DFT results

Task: estimate the r2SCAN+rVV10 result for tungsten (110) surface, bare before adsorption, with 28.3 × 10¹⁴ F atoms/cm² adsorbed (in-plane supercell area: 0.85 nm2) (remark: a rebuilt layer, which a real surface needn't reach).
Answer: Bader charge state (average net charge) of newly added F attached to 2 W -0.68 e and average F–W bond length of added F bonded to 2 W 2.077 Å

Q: What does PBE0-D3(BJ) give for gaseous Mg(NHtBu)2?
A: The permanent dipole moment is 0.11 D, the E(HOMO) is -5.67 eV, the calculated HOMO/LUMO gap, ΔE$_H$-L is 5.02 eV, the ZPE is 719.0 kJ mol⁻¹, the standard molar entropy S°_m(298 K) is 514 J/(mol K) and the harmonic wavenumber of the most intense infrared absorption is 1251 cm⁻¹.

Task: estimate the HSE06 ΔSCF on HSE06+D3(BJ) geometries result for a W atom (bonded to 6 Se at 2.52 to 2.53 Å; 3.2 Å into the monolayer WSe2 from the interface) in a stack of a-Al$_2$O$_3$ on monolayer WSe$_2$ (remark: atoms' shifts narrowly missed their lab check; one small model of the interface).
Answer: core-level W 4f binding-energy shift (relative to the mean line inside the monolayer WSe2) 0.00 eV

Task: estimate the r2SCAN meta-GGA result for an O atom (bonded to 1 In, 1 Ga and 1 Zn; 3.10 Å from the defect) at interstitial H (charge -1; as H on metal; nearest metals In at 1.8 Å, Zn at 2.0 Å, Zn at 2.5 Å, Ga at 3.2 Å and Zn at 3.2 Å) in melt-quenched amorphous InGaZnO$_4$ (quench rate 270 K/ps) (remark: such values missed their lab check; a learned potential made the glass; usually not the lowest form at this charge; includes a lasting rearrangement of the glass).
Answer: ¹⁷O quadrupole coupling constant (C_Q) 4.95 MHz and electric field gradient asymmetry parameter 0.53

Task: estimate the r2SCAN + SOC result for B19 CdAu (remark: not checked against measurements).
Answer: G/A (ballistic) across (001) 0.761 ×10¹⁵ S/m², G/A (ballistic) across (100) 0.802 ×10¹⁵ S/m², G/A (ballistic) across (010) 0.802 ×10¹⁵ S/m², G/A (ballistic) across (110) 0.802 ×10¹⁵ S/m², G/A (ballistic) across (101) 0.798 ×10¹⁵ S/m² and G/A (ballistic) across (011) 0.780 ×10¹⁵ S/m²

Q: What does RPBE//rev-vdW-DF2 give for cyclopentadienyl adsorbates on iridium (211) (periodic surface cell of 1.09 square nanometres) (remark: not checked against measurements; a forced packing, past saturation)?
A: The adlayer formation energy per adsorbate at 4.6/nm², with gaseous CH$_4$ and H$_2$ as reference states is 6.94 eV and the adlayer formation energy per adsorbate at 5.5/nm², with gaseous CH$_4$ and H$_2$ as reference states is 7.52 eV.

Q: What does optB88-vdW//r2SCAN+rVV10 give for the reaction Ru(EtCp)2 → C14H17Ru* + H* (by C-H scission; Ru(EtCp)2 = bis(ethylcyclopentadienyl)ruthenium) at a full inhibitor layer of butanethiol (bound by BuSH → C4H9S* + ½ H2; 5.7 per nm²), less one molecule per cell, on clean Ru(0001) (1.57 nm² periodic slab model) (remark: not checked against measurements; an unconfirmed saddle)?
A: The apparent barrier (transition state vs. separated reactants) is 0.33 eV, the barrier height measured from the adsorbed state is 1.25 eV and the shift of the transition-state energy by the inhibitor, inhibited less uninhibited surface, each at its best site is 2.00 eV.

Q: What does B2GP-PLYP-D3(BJ)//ωB97X-D3(BJ) give for the appearance of F⁺ from gaseous TiF$_2$Cl$_2$ under electron impact (co-products: TiFCl$_2$ + 2 e⁻) (remark: not checked against measurements)?
A: The 0 K thermochemical limit for the reaction is 22.92 eV.

Q: What does r2SCAN ΔSCF give for Ga substituting for In neighboring C substituting for O in cubic diindium trioxide (charge +2, on the In site with 6 O at 2.13 to 2.23 Å, atom: O with 1 C at 1.28 Å and 2 In at 2.26 to 2.40 Å, 1.3 Å from the defect) (remark: such values missed their lab check; less sure, as charge may have moved towards the hole)?
A: The O 1s core-level shift (CLS) referenced to the ideal bulk crystal is 3.08 eV and the final-state relaxation contribution to the O 1s BE shift from the perfect-lattice value is 0.35 eV.

Q: What does B2GP-PLYP-D3(BJ)//ωB97X-D3(BJ) give for gaseous Hdmap (name: 1-dimethylamino-2-propanol)?
A: The vertical ionization potential is 8.75 eV and the adiabatic IE is 7.51 eV.

Task: estimate the DFT (PBEsol) result for the band of the bend of GeH bonded to Ge and two Si (4 modes per cell) on Si0.5Ge0.5(100), with OH on each dimer's Si and H on its Ge, on alternate sides of the row (slab model with a cell area of 1.2 nm²) (remark: not checked against measurements; one random arrangement of the alloy; rough, from few k-points).
Answer: in-plane IR intensity per cell (x + y) 1000 km/mol

Q: What does DFT (PBEsol) give for the band of the O-H stretch of weakly hydrogen-bonded OH bonded to Si (one mode per cell) at the reacting site before the step O-H* + InMe3 → O-InMe2* + CH4 on Q³ α-cristobalite SiO$_2$(101) surface (4.9 SiOH nm⁻²) (slab model with a cell area of 1.6 nm²) (remark: not checked against measurements; rough, from few k-points)?
A: The in-plane IR intensity per cell (x + y) is 540 km/mol.